Simulation summary

WC predicts that Au1 Ca1 Zn3 (I4mm) has a density of states within about 0.2 eV of the Fermi level of 0.453 states/eV per atom.
SevenNet-l3i5 (machine-learned potential) gives a neutral interstitial hydrogen atom in Fe1 Mn1 Ni2 (P4/mmm) (32-atom simulation cell, with respect to the elemental phases) a defect formation energy of 0.05 eV.
PET-OMAD-S (machine-learned potential) gives Ga2 Rh2 Y1 (P4/nmm) an elastic constant C44 of 20.39 GPa, a Poisson's ratio (Hill average) of 0.408, a longitudinal speed of sound in a polycrystal of 4.488 km/s, a transverse speed of sound in a polycrystal of 1.766 km/s and an elastic Debye temperature of 230.0 K.
HSE gives chalcopyrite magnesium silicon diphosphide (I$\bar{4}$2d) an elastic constant C44 of 56.74 GPa, a Poisson's ratio (Hill average) of 0.295, a longitudinal speed of sound in a polycrystal of 7.574 km/s, a transverse speed of sound in a polycrystal of 4.084 km/s and an elastic Debye temperature of 494.1 K.
GGA-PBEsol gives germanium-site silicon in B1 Fe6 Ge2 (P$\bar{6}$2m) (1/6 substitution) a density of states within about 0.4 eV of the Fermi level of 0.678 states/eV per atom, a spin polarisation near the Fermi level of -44.23 %, a net spin moment of the cell of 37.08 μB and a largest spin moment on one atom of 2.249 μB.
GGA-PBEsol gives an As3 Ga2 In2 Sb1(010) slab (Cm) (t$_{film}$ = 6.3 Å) an ionization potential of 4.88 eV.
MACE-MPA-0 (machine-learned potential) gives Ba1 S1 Sr2 Te2 (C2/c) an energy of formation of -1.85 eV per atom.
HSE predicts that B1 Mg1 (R$\bar{3}$m) has a density of states within about 0.2 eV of the Fermi level of 0.171 states/eV per atom and a mean Fermi velocity of 8.522 10⁵ m/s.
r²SCAN predicts that a neutral hafnium vacancy (site 1 of 2) in C4 Hf3 Nb1 (Cmmm) (32-atom simulation cell, with respect to the elemental phases) (remark: doubtful: the cell's symmetry or starting geometry may have kept it from a lower structure) has a defect formation energy of 7.70 eV.
LDA gives Zr substituting for Ti in Ti2In5 (P4/mbm) (25% Zr) a density of states within about 0.4 eV of the Fermi level of 0.669 states/eV per atom.
GGA-PBEsol gives a NaInSi$_2$O$_6$ clinopyroxene(001) slab (t$_{film}$ = 7.7 Å) a surface energy of 1.26 J/m².
r2SCAN+rVV10 predicts that a neutral nickel vacancy (site 2 of 2) in Ga1 Ni6 Ta1 (P$\bar{6}$m2) (24-atom simulation cell, with respect to the elemental phases) has a defect formation energy of 1.67 eV.
r2SCAN+SOC gives N5 Nb2 Zr3 (C2/m) a density of states within about 0.2 eV of the Fermi level of 0.305 states/eV per atom.
HSE predicts that indium-site palladium in TlSe-type In$_{0.5}$Ga$_{0.5}$Te (I4/mcm) (dopant: Pd, 25%) has a computed gap between filled and empty levels of 0.000 eV.
DD-PBE0 predicts that a neutral lithium-on-sodium antisite in H6 Li1 Na2 Rh1 (P$\bar{3}$m1) (60-atom simulation cell) has a computed widest gap near the Fermi level of 5.282 eV and a computed gap between filled and empty levels of 5.282 eV.
WC+SOC predicts that a (100) film of Ti3GaAl2 (about 8 Å thick ({112} on the underlying tetragonal axes), with In for the outermost Al) has a work function of 4.18 eV.